DFT results

Task: estimate the mBEEF result for the yttrium copper telluride Y₂Cu₂Te in P-6m2.
Answer: density of states within about 0.4 eV of the Fermi level 0.622 states/eV per atom

Task: estimate the HSE06 result for a Hg_Al center in Y-Cu-Al compound YCu₂Al₃ in P6/mmm (1 in 18).
Answer: density of states within about 0.4 eV of the Fermi level 0.215 states/eV per atom

Task: estimate the vdW-DF-C09 result for a 2D slab of ordered Sn₀.₅Ge₀.₅Se in P2₁/m (2 layers).
Answer: theoretical smallest direct gap 1.341 eV

Task: estimate the PET-OMat-S+D3(BJ) (machine-learned potential) result for a Seᵢ⁰ center in CuSe₇SiY₃ in P6₃ (24-atom cell, from the pure elements).
Answer: formation energy 1.9 eV

Task: estimate the r2SCAN result for the Hf-Nb-Rh compound Hf₃NbRh₁₂ in Im-3m.
Answer: density of states within about 0.4 eV of the Fermi level 0.764 states/eV per atom and energy of mixing from NbRh3 and HfRh3 in the Pm-3m structure -7.632 meV/atom

Task: estimate the HSE12s result for a V_Ca⁰ center (3-fold site) in Ca-Bi compound Ca₅Bi₃ in P6₃/mcm (32-atom cell).
Answer: density of states within about 0.4 eV of the Fermi level 0.175 states/eV per atom

Q: What does r2SCAN give for a V_Ga⁰ center (site 1 of 6) in As₂Ga₆P₃Sb in Pm (24-atom cell)?
A: The theoretical gap between filled and empty levels is 0.000 eV.

Task: estimate the MACE-MPA-0 (machine-learned potential) result for the Mg-La-Sn compound MgLaSn in P4/nmm (remark: without LO-TO splitting).
Answer: highest zone-center phonon frequency 220 cm⁻¹

Q: What does PBEsol give for a Hᵢ⁰ center in vanadium molybdenum nitride VMo₃N₄ in P-6m2 (32-atom cell, from the pure elements)?
A: The formation energy is 1.0 eV.

Task: estimate the PBEsol result for a Pb_Li center in BBaLiO₃ in P2₁/c (1 in 4).
Answer: net spin moment of the cell 1 μB and largest spin moment on one atom 0.135 μB

Task: estimate the PBEsol result for a neutral In vacancy (6-fold site) in Ba3Mg2In7 in C2/m (36-atom cell).
Answer: density of states within about 0.4 eV of the Fermi level 0.488 states/eV per atom

Q: What does PBEsol give for the (110) surface of Fe3AlSi2 in P4/mmm (5.8 Å film)?
A: The net magnetic moment is 0.3 μB per atom.

Q: What does mBEEF give for a Pd_Mo center in zirconium molybdenum oxide ZrMo₂O₈ in P-3m1 (25% Pd) (remark: doubtful)?
A: The theoretical widest gap near the Fermi level is 1.400 eV.

Q: What does r2SCAN give for a Pd_Bi⁰ center in Mg-Pd-Bi compound Mg₂PdBi in P4/mmm (32-atom cell)?
A: The mean outward shift of the defect site's first shell of neighbours is -0.172 Å and the largest shift of a host atom is 0.518 Å.

Q: What does vdW-DF-cx give for SrCaNi4Sn2 in P-6m2?
A: The density of states within about 0.4 eV of the Fermi level is 0.677 states/eV per atom.

Task: estimate the optB88-vdW result for a Cu_Ni center in ytterbium nickel antimonide YbNiSb in F-43m (1 in 8) (remark: 4f moments left out).
Answer: density of states within about 0.4 eV of the Fermi level 0.875 states/eV per atom, net spin moment of the cell 0.000 μB and largest spin moment on one atom 0.001 μB